First-principles data

Compound, Space group, System, Method, Remark, Result
single gas-phase pair of neutral Cu and Lu atoms, -, "lowest electronic state found, head-on collision, by centre-of-mass energy", scalar-relativistic CCSD(T), "not checked against measurements; less sure, as one determinant describes the pair poorly", classical turning point at 30 eV 1.315 Å; classical turning point at 100 eV 1.066 Å; classical turning point at 300 eV 0.850 Å
amorphous TiO2 with 4.1 OH per nm², -, "bis(cyclopentadienyl)dimethylhafnium adsorbed, 1.46 nm² cell, gas at 10 Pa", transition-state theory on optB88-vdW//r2SCAN+rVV10, not checked against measurements; one patch of a glass that a learned potential made, "lg θeq for molecular adsorption at 250 °C, with no reactions considered -3.1"
trigonal YOF, -, N_{F}, r2SCAN with HSE06 band edges, the host's gap may be too narrow, ε(1−/2−) − Ev 3.26 eV; Ec − ε(1−/2−) 3.38 eV
the gas-phase dissociative ionization e⁻ + TeEtCl → TeCl + C2H5⁺ + 2 e⁻, -, -, ωB97M-V//ωB97X-D3(BJ), not checked against measurements, thermodynamic threshold energy at 0 K 10.15 eV
OH-terminated amorphous SiO2 (4.1 OH nm⁻²), -, "reaction Ru(PhEt)(Et-chd) → Ru(PhEt)* + Et-chd (Ru(PhEt)(Et-chd) = (1-ethyl-1,4-cyclohexadiene)(ethylbenzene)ruthenium) at a full inhibitor layer of (dimethylamino)trimethylsilane (bound by SiMe3(NMe2) + H* → SiC3H9* + C2H7N; 2.8 per nm²), less one molecule per cell,, 1.45 nm² cell", HSE06-D3(BJ)//r2SCAN+rVV10, not checked against measurements; a spectator ligand has slipped on or left its metal; one patch of a glass that a learned potential made; the slab has a lower form, "overall reaction energy, separated reactants to separated products 1.98 eV"
NH2 adsorbed on Ru(0001) with a precoverage of 2.0 CH2CHCHCH2 nm⁻², -, 1.02 nm² cell, optB88-vdW//rev-vdW-DF2, the same calculation in rev-vdW-DF2 missed its lab check on clean surfaces, formation energy referenced to gas-phase NH3 and H2 -0.61 eV; adsorption energy difference from the bare surface (positive if weaker) 0.12 eV
bare Mo(110) slab, -, "reaction MoCl5 → MoCl4* + Cl* at a full inhibitor layer of acetone (bound by acetone → C3H5O* + ½ H2; 4.6 per nm²), 1.54 nm² cell", optB88-vdW//r2SCAN+rVV10, "not checked against measurements; the inhibitors move aside, over an unknown barrier", reaction energy from the separated reactants to the adsorbed products -1.63 eV
Al(dmap) adsorbed on Cu(111), -, dmap: 1-dimethylamino-2-propoxide, RPBE//rev-vdW-DF2, the same calculation in rev-vdW-DF2 missed its lab check, "formation energy referenced to solid Al and gas-phase CH4, H2O, NH3 and H2 4.26 eV"
aqueous [Al(H3SiO4)2(H2O)4]⁺, -, "octahedral, singlet, ligand bound by 2 O, protonated at O ×6; ligand, in any protonation state: silicate", B3LYP-D4/C-PCM with no outer waters, -, maximum harmonic vibrational wavenumber 3813 1/cm
gaseous IrCl3(NH2), -, name: amidotrichloroiridium, r2SCAN-D4//ωB97X-D3(BJ), -, quartet-state electronic energy with respect to the doublet state 0.03 eV
amorphous Al2O3 with 7.2 OH per nm², -, "C atom (bonded to 3 H and Si; one of 3 alike) of intact adsorbed SiMe3(NMe2), coverage 0.90 per nm²", r2SCAN on r2SCAN+rVV10 geometries, "one small patch, and a learned potential made the glass; the surface is metastable, as it has a lower form", net Bader charge of the carbon atom in the ground state -0.79 e; Bader charge of C with the core hole (hole charge included) -1.41 e; Bader electrons gained by the adsorbate upon core-hole creation (overestimates the charge transfer) 0.08; initial-state ΔBE(C 1s) range across like atoms (max − min) 0.44 eV
"Si(110), with one F on each top Si atom", -, "etch step (*Si)(*SiF)2SiF + HF(g) → (*SiF)2SiF2 + *SiH (HF breaking the Si-Si back bond), 1.25 nm² cell", transition-state theory on rev-vdW-DF2//r2SCAN+rVV10, r2SCAN+rVV10 missed its lab check on barriers, log₁₀ of the barrier-crossing rate (s⁻¹ per free site) from the gas phase at 25 °C and 1 Torr -19.9; log₁₀ of the barrier-crossing rate (s⁻¹ per free site) from the gas phase at 250 °C and 1 Torr -10.0; log₁₀ of the barrier-crossing rate (s⁻¹ per free site) from the gas phase at 600 °C and 1 Torr -4.6; base-10 logarithm of the first-order rate constant in s⁻¹ for reaction of the adsorbed reactant at 25 °C -13.9; base-10 logarithm of the first-order rate constant in s⁻¹ for reaction of the adsorbed reactant at 250 °C -2.8
HBr adsorbed on bare Co(0001), -, "coverage 1.19 per nm², intact", rev-vdW-DF2, "the same calculation in r2SCAN+rVV10 missed its lab check; at best metastable, as a reacted form is lower in r2SCAN+rVV10", "electronic adsorption energy ΔE_ads, exothermic negative -0.31 eV"
a (101) superlattice of rutile TiO2 and SnO2, -, "1 and 1 cation planes in turn, stress-free, space group Pc, the ideal rutile cell's axes, single domain at 0 K and fixed strain", r2SCAN+rVV10 with PBEsol's Born charges and ε∞, "this method missed its lab check; the cell is polar, so this may be a frozen ferroelectric's response; undoped rutile TiO2 comes out much too soft", "mean out-of-plane relative permittivity over a field sweep of ±1 MV cm⁻¹ 22.9; induced polarization P_ind (1 MV/cm, E ⊥ layers) 1.94 μC/cm2; out-of-plane ESD at 1 MV/cm 0.97 J/cm³"
"CoSi2(111) (bare, Si-Co-Si termination)", -, "Ta atom (in Cl3Ta; bonded to 3 Cl, and to 4 Si and 3 Co of the surface) of reacted TaCl5 (split into Cl3Ta (on Co and Si), Cl (on Si) and Cl (on Co and Si)), coverage 0.91 per nm²", r2SCAN ΔSCF on r2SCAN+rVV10 geometries, "its lab check passed, but had no case like this; its calibration, in a metal, may not carry over; other products may be lower; less sure for a transition metal in a compound", "binding energy of the Ta 4f7/2 photoemission line (zero at the Fermi level, calibrated using one measured line) 23.39 eV"
gaseous In(NH2)2⁻, -, "singlet, anion of: diamidoindium", ωB97X-D3(BJ), -, zero point energy (ZPE) 1.285 eV; minimum harmonic frequency ω_min 152 1/cm; maximum harmonic vibrational wavenumber 3598 1/cm
gaseous RhMeF, -, name: fluoro(methyl)rhodium, CCSD(T)//ωB97X-D3(BJ), not checked against measurements, IP_vert 9.05 eV; IE_ad 8.89 eV; E(neutral) − E(anion) with both at the neutral equilibrium geometry 1.53 eV; electron affinity (adiabatic) 2.15 eV; VDE of the anion 2.50 eV
LaPdCd, P-62m, r2SCAN structure, HSE06, -, "resistivity–mean free path product for transport along a, constant-λ approximation 25.2 ×10⁻¹⁶ Ω m²; ρ₀λ product along c (constant mean free path approximation) 12.2 ×10⁻¹⁶ Ω m²; product of bulk resistivity and electron mean free path ρ0λ (constant λ, conductivity averaged over directions) 18.6 ×10⁻¹⁶ Ω m²"
w-GaN:Sc with Sc at 8.33% of cation sites, -, "(0001) film at +2% biaxial strain, one quasi-random Ga44Sc4N48 cell, single domain", r2SCAN+rVV10, this method missed its lab check, "d33,f (clamped film, out-of-plane) 4.30 pm/V"
the reaction C2H6* → 2 CH3* on Al-terminated RuAl(100), -, -, harmonic transition-state theory on RPBE//rev-vdW-DF2, -, log10 of the forward rate constant in s⁻¹ at 200 °C -11.7; log10 of the forward rate constant in s⁻¹ at 300 °C -7.3; log10 of the forward rate constant in s⁻¹ at 400 °C -4.2; log10 of the reverse reaction rate per site in s⁻¹ at unit coverages and 300 °C -10.0; log10 of the reactive sticking probability at 300 °C -21.9
bare Pnma-NiSi(010) (shortest cell edge along b), -, "surface Si atom (bonded to 4 Ni and Si, and to F of the adsorbate; 0.1 Å above the adsorbate-free surface's top heavy atom; one of 2 alike) beside reacted XeF2 (split into Xe (on Ni) and 2 × F (on Si)), coverage 0.89 per nm²", RPBE ΔSCF on r2SCAN+rVV10 geometries, "its lab check passed, but had no case like this; the thin slab distorts; the surface is metastable, as it has a lower form; other products may be lower", "binding energy of the Si 2p3/2 photoemission line (zero at the Fermi level, calibrated using one measured line) 100.12 eV; binding energy offset of the silicon 2p3/2 photoemission peak from the substrate's own peak 0.44 eV"
single gas-phase pair of neutral Mg and Co atoms, -, "lowest electronic state found, the interaction energy over the bare nuclei's repulsion", scalar-relativistic r2SCAN, not checked against measurements, screening function at an interatomic distance of 0.15 Å 0.352; screening function at an interatomic distance of 0.2 Å 0.268; screening function at an interatomic distance of 0.25 Å 0.213; screening function at an interatomic distance of 0.3 Å 0.170; screening function at an interatomic distance of 0.35 Å 0.133; screening function at an interatomic distance of 0.4 Å 0.105
single gas-phase pair of neutral Mg and Sr atoms, -, "lowest electronic state found, relative to the separate atoms", scalar-relativistic r2SCAN, not checked against measurements, interaction potential at an internuclear distance of 1.1 Å 69.81 eV; interaction potential at an internuclear distance of 1.2 Å 49.82 eV; interaction potential at an internuclear distance of 1.3 Å 35.31 eV; interaction potential at an internuclear distance of 1.4 Å 25.17 eV; interaction potential at an internuclear distance of 1.5 Å 18.18 eV; interaction potential at an internuclear distance of 1.6 Å 13.37 eV
"H_i defect in amorphous In-Zn oxide, cation ratio In:Zn = 1:1", -, "charge -1, with H bonded to Zn at 1.67 Å, In at 1.84 Å, and 2.73 Å from the nearest O", r2SCAN, a learned potential made the glass; this method's wavenumbers just missed their lab check, highest harmonic vibrational frequency of H 1746 1/cm; QB(H) -0.44 e
ferroelectric LiTaO3, -, Mo_{i}, r2SCAN, the spin is unsure; a lower state may be missing; the guest may have taken a host atom's site, "N_unpaired (q = +6) 0.0; N_unpaired (q = +5) 1; N_unpaired (q = +4) 2; N_unpaired (q = +3) 3; N_unpaired (q = +2) 2; local magnetic moment on the Mo atom in charge state +5, within its PAW sphere 0.83 μB"
bare (111) face of Pt, -, "one impact of a neutral 6.8 eV Xe atom, incident at 45° from the normal, on a line that passes 1.31 Å from Pt at the top and 1.61 Å from Pt at the top, slab at 0 K, depths below the host's highest atom, negative above it", r2SCAN molecular dynamics, "one trajectory, not a mean", depth of the impinging particle after 129.2 fs of simulation time -1.79 Å; depth of the impinging particle after 135 fs of simulation time -1.78 Å; depth of the impinging particle after 191.3 fs of simulation time -2.29 Å; depth of the impinging particle after 243.1 fs of simulation time -3.03 Å; depth of the impinging particle after 294.7 fs of simulation time -3.78 Å; depth of the impinging particle after 346.7 fs of simulation time -4.52 Å
InGaZnO4, P2/m, "Ga_{Zn}–Zn_{Ga}, Ga and Zn ordered in rows, charge 0, atom: Ga with 5 O at 1.86 to 2.09 Å, part of the defect", PBEsol ΔSCF on r2SCAN geometries, "such values missed their lab check, which had only other elements", ΔEB(Ga 2p) relative to the perfect crystal 0.12 eV
NbSi2, P6222, stoichiometric crystal, r2SCAN + transition-state theory with r2SCAN vibrations, this method missed its lab check on diffusion in compounds; a lower path may exist, "activation energy for net-transport (non-tracer) diffusion of Si in the basal plane at 300 °C 2.90 eV; log10 of the mass-transport (not tracer) diffusion coefficient of Si in cm²/s at 100 °C in the basal plane -40.7; log10 of the mass-transport (not tracer) diffusion coefficient of Si in cm²/s at 300 °C in the basal plane -27.1; log10 of the mass-transport (not tracer) diffusion coefficient of Si in cm²/s at 400 °C in the basal plane -23.3; basal-plane Arrhenius prefactor of the net-transport diffusivity of Si, not tracer 0.03 cm²/s; activation volume of the non-tracer, net-transport diffusivity of Si within the ab plane 1.00 atomic volumes"
Ga in place of one Al atom 5.4 Å below the Al-terminated Al3Ti(110) surface, -, -, RPBE on rescaled rev-vdW-DF2 geometries, the same calculation in rev-vdW-DF2 missed its lab check on pure metals, formation energy of substitutional Ga at the Al site relative to GaH3(g) − 3/2 H2(g) and Al(s) -1.11 eV
Al(CH3CH(CH2)CH3)3 adsorbed on Al/Rh-terminated RhAl(110), -, -, detailed balance with unit sticking on optB88-vdW//rev-vdW-DF2, "the same calculation in rev-vdW-DF2 missed its lab check on binding energies; some starts fell apart, so it may be short-lived", log10 of the desorption rate constant in s⁻¹ at 200 °C 0.0; log10 of the desorption rate constant in s⁻¹ at 300 °C 3.4; log10 of the desorption rate constant in s⁻¹ at 400 °C 5.7
HfMo2, P63/mmc, r2SCAN structure, r2SCAN+SOC, -, "resistivity–mean free path product for transport along a, constant-λ approximation 14.3 ×10⁻¹⁶ Ω m²; ρ₀λ product along c (constant mean free path approximation) 17.6 ×10⁻¹⁶ Ω m²; product of bulk resistivity and electron mean free path ρ0λ (constant λ, conductivity averaged over directions) 15.2 ×10⁻¹⁶ Ω m²"
gaseous SnMe2Br, -, name: bromodimethyltin, ωB97X-D3(BJ), -, Hirshfeld charge q(Sn) 0.41 e; Hirshfeld charge per methyl ligand -0.09 e; Hirshfeld charge q(Br) -0.23 e; spin population (Hirshfeld) of the tin atom 0.66; Hirshfeld spin on each CH₃ ligand 0.12; spin population (Hirshfeld) of the bromine atom 0.09